Simulation summary

Calculations on BaY [P-3m1] with PBEsol yield a formation enthalpy of 0.1 eV atom⁻¹.
Calculations on orthorhombic bismuth indate [No. 33] (+1.2% isotropic strain within the (001) plane) with PBEsol (remark: without LO-TO splitting) yield a top zone-centre optical mode of 559 cm^-1.